Formula; Case; Functional; Isotropic ¹³C hyperfine coupling constant [MHz]; b(¹³C) (where A∥ = a + 2b) [MHz]; Voronoi spin population of the atom [electrons]
3C-silicon carbide; complex of the silicon vacancy and the hydrogen interstitial, 3C polytype, charge -1, spin 1, about C3v symmetry, nucleus: C with 4 Si at 1.87 to 1.91 Å, 2.97 Å from the atom with the most spin, mean of 3 alike; DD-PBE0 on HSE06 geometries; 5.10; 1.43; 0.025
diamond (carbon); substitutional aluminum, charge 0, spin 1/2, about C3v symmetry, nucleus: C with 4 C at 1.50 to 1.56 Å, 1.5 Å from the atom with the most spin, mean of 3 alike; PBEsol on HSE06 geometries; -6.11; 2.80; 0.017